formula	space group	system	theory	remark	result
rock-salt TiC(001)	Fm-3m, cubic	8.6 Å thick film	DFT (PBE)	-	D(E) averaged from about 0.2 eV below to about 0.2 eV above EF 0.181 states/eV per atom
NbC	-	(001) film, about 9 Å thick, with Mo for the outermost Nb	PW91	-	D(E) averaged from about 0.2 eV below to about 0.2 eV above EF 0.685 states/eV per atom
ordered Zr0.5Ti0.5Si2(010)	Amm2, orthorhombic	5.4 Å thick film	DFT (PBEsol)	-	D(E) averaged from about 0.2 eV below to about 0.2 eV above EF 0.795 states/eV per atom
ReSSe	P-3m1, trigonal	two-dimensional (2D) nanosheet, 1-layer-thick film	r2SCAN+rVV10	-	D(E) averaged from about 0.2 eV below to about 0.2 eV above EF 0.562 states/eV per atom
titanium palladium silicide (TiPdSi2)	P21/m, monoclinic	(010) slab, 5.3 Å thick film	DFT (PBEsol)	-	D(E) averaged from about 0.2 eV below to about 0.2 eV above EF 0.707 states/eV per atom
tantalum tin selenide (TaSnSe4)	P2/m, monoclinic	two-dimensional (2D) nanosheet, N = 2 layers	DFT-LDA	-	D(E) averaged from about 0.2 eV below to about 0.2 eV above EF 0.410 states/eV per atom
Cu-Au-Sn compound CuAuSn	-	slab cut parallel to the (001) plane, roughly 13 Å in thickness, outermost Sn sites occupied by Sb	DFT (PBEsol)	doubtful	D(E) averaged from about 0.2 eV below to about 0.2 eV above EF 0.497 states/eV per atom
Ge7C	Cm	-	PBE+D3	-	D(E) averaged from about 0.2 eV below to about 0.2 eV above EF 0.072 states/eV per atom
Sr-Ga compound SrGa4	I4/mmm, tetragonal	(100) slab, 6.6 Å thick film	DFT (PBEsol)	doubtful	D(E) averaged from about 0.2 eV below to about 0.2 eV above EF 0.556 states/eV per atom
θ-CuAl2(100)	I4/mcm, tetragonal	8.9 Å thick film	DFT-LDA	-	D(E) averaged from about 0.2 eV below to about 0.2 eV above EF 0.409 states/eV per atom
Mn-Fe-Ni compound MnFeNi2	I-4m2, tetragonal	(100) slab, 5.2 Å thick film	DFT-LDA	not the ground state; doubtful	D(E) averaged from about 0.2 eV below to about 0.2 eV above EF 1.277 states/eV per atom; spin polarisation near the Fermi level -39.73 %; largest atomic spin magnetic moment 3.358 μB
KNiFeAs2	I-4m2	(100) surface, 3.8 Å film	DFT (PBE)	doubtful	D(E) averaged from about 0.2 eV below to about 0.2 eV above EF 0.955 states/eV per atom